First-principles data

Al$_{3}$Ga$_{2}$P$_{4}$As (Imm2), at a pressure of 2 GPa by GFN1-xTB (tight binding) -> lowest zone-center optical phonon frequency (negative if imaginary) 64.33 cm^-1
Cs2O (P-3m1) by rev-vdW-DF2 -> lowest zone-center optical phonon frequency (negative if imaginary) 51.07 cm^-1, lattice thermal conductivity at room temperature, averaged over x, y and z 1.129 W/(m K), lattice thermal conductivity perpendicular to the c axis at room temperature 1.520 W/(m K), c-axis lattice thermal conductivity at room temperature 0.347 W/(m K), orientation-averaged phonon thermal conductivity at room temperature for isotopically pure material 1.129 W/(m K)
Zn$_{4}$CdSe$_{4}$Te (Imm2), at a pressure of 0.5 GPa by MACE-MPA-0+D3(BJ) (machine-learned potential) -> lowest zone-center optical phonon frequency (negative if imaginary) 22.98 cm^-1
Mg2TiO4 (C2/m) by PBEsol -> lowest zone-center optical phonon frequency (negative if imaginary) -174.8 cm^-1